Computed values

When the gas-phase dissociation Hf(NEt2)3 → Hf(NEt2)2 + NEt2 is calculated with r²SCAN-D4//ωB97X-D3(BJ) (remark: not checked against measurements), the bond dissociation energy at 0 K is 4.12 eV.

We ran B2GP-PLYP-D3(BJ)//ωB97X-D3(BJ) on the gas-phase dissociation ZnMe2(PH3) → ZnMe(PH3) + CH3 (remark: not checked against measurements) and found that its bond dissociation energy at 0 K is 3.09 eV.

We ran CCSD(T)//ωB97X-D3(BJ) on the removal of one chlorine atom from an isolated GaCl(PH3) molecule to leave Ga(PH3) (remark: not checked against measurements) and found that its bond dissociation energy at 0 K is 4.67 eV.

We ran B2GP-PLYP-D3(BJ)//ωB97X-D3(BJ) on the gas-phase dissociation IrCp(PH3) → Ir(PH3) + Cp (remark: not checked against measurements) and found that its bond dissociation energy at 0 K is 3.30 eV.